We ran DFT (PBEsol) on TaNb₂Co₆Cu₃ (space group Immm) and found that its density of states N(E) averaged over approximately E_F ± 0.4 eV is 0.576 states/eV per atom, its polycrystalline shear modulus in the Voigt-Reuss-Hill approximation is 58.99 GPa, its Hill Young's modulus E_H is 163.4 GPa, its frequency of the highest optical mode at Γ in the computed cell is 266.5 cm⁻¹, its energy of mixing ΔE_mix (reference states: NbCo₂Cu and TaCo₂Cu, both in space group Fm3̄m) is 0.074 meV/atom and its ν_VRH is 0.385.
When RuPt (space group P4/mmm) is calculated with AM05, the density of states N(E) averaged over approximately E_F ± 0.4 eV is 1.349 states/eV per atom.
We ran DFT (PBEsol) on TaWCoRu₅ (space group Immm) and found that its density of states N(E) averaged over approximately E_F ± 0.4 eV is 0.974 states/eV per atom, its polycrystalline shear modulus in the Voigt-Reuss-Hill approximation is 156.0 GPa, its Hill Young's modulus E_H is 401.9 GPa, its frequency of the highest optical mode at Γ in the computed cell is 261.9 cm⁻¹, its energy of mixing ΔE_mix (reference states: Ta₂CoRu₅ and W₂CoRu₅, both in space group I4/mmm) is -3.003 meV/atom and its ν_VRH is 0.288.
We ran optPBE-vdW on Sn3Ge2Pb7 (space group Cm) and found that its density of states N(E) averaged over approximately E_F ± 0.4 eV is 0.255 states/eV per atom.
When Ba3Sc2ZrO9 (space group P-3m1) (+4.5% biaxial strain in the (11-20) plane, other dimensions held) is calculated with hybrid DFT (HSE06), the density of states N(E) averaged over approximately E_F ± 0.4 eV is 0.607 states/eV per atom, the energy difference ΔE with respect to the unstrained lattice is 52.12 meV/atom and the average in-plane stress (tensile positive) is 11.31 GPa.
When Y₂Sc₂As₃S (space group Cmmm) is calculated with BEEF-vdW, the density of states N(E) averaged over approximately E_F ± 0.4 eV is 0.294 states/eV per atom and the frequency of the highest optical mode at Γ in the computed cell is 298.2 cm⁻¹.
When ordered Ta₀.₇₅Nb₀.₂₅S₂ (space group R3̄m) is calculated with BEEF-vdW, the density of states N(E) averaged over approximately E_F ± 0.4 eV is 0.478 states/eV per atom.
We ran HSEsol on InAl₆Sb₃As₄ (space group C2/m) and found that its density of states N(E) averaged over approximately E_F ± 0.4 eV is 0.281 states/eV per atom.
We ran DFT (PBEsol) on Ta2HfNbC2 (space group P-1) and found that its density of states N(E) averaged over approximately E_F ± 0.4 eV is 0.422 states/eV per atom, its polycrystalline shear modulus in the Voigt-Reuss-Hill approximation is 95.68 GPa, its Hill Young's modulus E_H is 251.4 GPa, its frequency of the highest optical mode at Γ in the computed cell is 687.6 cm⁻¹, its energy of mixing ΔE_mix (reference states: TaNbC and TaHfC, both in space group C2/m) is -4.697 meV/atom and its ν_VRH is 0.314.
When TiSn₃S₆Te₂ (space group P3m1) (-1.5% [112̄0] uniaxial strain) is calculated with r2SCAN+SOC, the density of states N(E) averaged over approximately E_F ± 0.4 eV is 0.254 states/eV per atom.
We ran WC on LiCoNiGe (space group F-43m) and found that its density of states N(E) averaged over approximately E_F ± 0.4 eV is 0.544 states/eV per atom.
When Mg4Cu3AgSb4 (space group P-43m) is calculated with DFT (PBEsol), the density of states N(E) averaged over approximately E_F ± 0.4 eV is 0.135 states/eV per atom, the polycrystalline shear modulus in the Voigt-Reuss-Hill approximation is 34.00 GPa, the Hill Young's modulus E_H is 88.24 GPa, the frequency of the highest optical mode at Γ in the computed cell is 232.8 cm⁻¹, the energy of mixing ΔE_mix (reference states: MgAgSb and MgCuSb, both in space group F4̄3m) is 5.047 meV/atom and the ν_VRH is 0.298.
When LaFeSi₂ (space group C2/m) is calculated with DFT (PBEsol), the density of states N(E) averaged over approximately E_F ± 0.4 eV is 0.774 states/eV per atom.
We ran LAK on Ti₄RuIrSi₄ (space group C2/m) and found that its density of states N(E) averaged over approximately E_F ± 0.4 eV is 0.665 states/eV per atom.
We ran HISS on Hf2TiPt9 (space group P-3m1) (-2.25% biaxial strain in the (0001) plane) and found that its density of states N(E) averaged over approximately E_F ± 0.4 eV is 0.236 states/eV per atom, its energy difference ΔE with respect to the unstrained lattice is 27.46 meV/atom and its average in-plane stress (tensile positive) is -13.49 GPa.
When Hf₃SnSe₅Te₃ (space group P3m1) is calculated with DFT-LDA, the density of states N(E) averaged over approximately E_F ± 0.4 eV is 0.240 states/eV per atom.